{"compound": "SiGe3O8", "space_group": "P-4", "method": "HSE06", "ρ [g/cm³]": 3.196, "average nearest-neighbor distance [Å]": 1.686, "lattice parameter along the a axis [Å]": 5.069, "c [Å]": 7.564, "mean Si–neighbor distance (4 nearest neighbors) [Å]": 1.621, "mean Ge–neighbor distance (4 nearest neighbors) [Å]": 1.733}